Computed values

formula  symmetry  system  theory  energy relative to the unstrained cell [meV/atom]  uniaxial stress, positive in tension [GPa]
monoclinic GaAl3N4  Pm  +3.6% uniaxial strain along [100], other dimensions held  PBEsol  15.24  12.62